Calculated properties

PbIBr (Pnma, #62) by r2SCAN+rVV10 => formation energy per atom -0.90 eV/atom
Lu12Y11AgO24(O2)12 (Cm) by HSEsol => formation energy per atom -2.99 eV/atom
InAl16Sb15O48 (R3, #146) by optB86b-vdW => formation energy per atom -2.30 eV/atom
Hf4NbN5 (R-3m, #166) by DFT-r2SCAN => formation energy per atom -1.72 eV/atom
Zr2V2C3 (C2/m, #12) by DFT-PBEsol => formation energy per atom -0.77 eV/atom
Ba2ZnSi2O7 (C2/c, #15) by r2SCAN+rVV10 => formation energy per atom -3.05 eV/atom
Zr2Se3S3 (Pm) by r2SCAN+D4 => formation energy per atom -1.36 eV/atom
BaPt2Al (Pmmn, #59) by DFT-r2SCAN => formation energy per atom -0.98 eV/atom
Nb5Ni4P4 (I4/m, #87) by DFT-r2SCAN => formation energy per atom -0.93 eV/atom
Dy4Se7 (Pban, #50) by DFT-r2SCAN => formation energy per atom -1.94 eV/atom
Cd2ZnTe2Se (Imm2) by DFT-HSE06 => formation energy per atom -0.64 eV/atom
Ca3NbV12O32 (C2/m) by r2SCAN+U => formation energy per atom -2.60 eV/atom